Calculated properties

r2SCAN ΔSCF gives an In atom (neighbours O at 2.08, 2.10, 2.11, 2.13 and 2.16 Å; nearest metal Ga at 2.88 Å) in a-In–Ga–Zn–O with cation ratio In:Ga:Zn = 2:3:1 (defect-free, melt-quenched sample 8) (remark: not checked against measurements; a learned potential made the glass) an EB(In 3d) − ⟨EB(In 3d, defect-free film)⟩ of -0.29 eV.
r2SCAN meta-GGA gives a Ga atom (bonded to 4 O; 3.44 Å from the defect) at interstitial H (charge -1; as H on metal; nearest metals In at 2.0 Å, In at 2.0 Å, Zn at 2.6 Å, Zn at 3.0 Å and Ga at 3.2 Å) in a-In–Ga–Zn–O with cation ratio In:Ga:Zn = 5:1:3 (remark: such values missed their lab check; a learned potential made the glass; usually not the lowest form at this charge) a quadrupole interaction constant C_Q of the ⁷¹Ga nucleus of -7.6 MHz and a quadrupolar asymmetry of 0.26.